According to DFT (PBEsol), AlMo4 (I4/m) has a bulk modulus K of 237 GPa.
At the r2SCAN-L level, GaZnIr2 (P4/mmm) shows an average volume per atom of 13.9 Å^3/atom.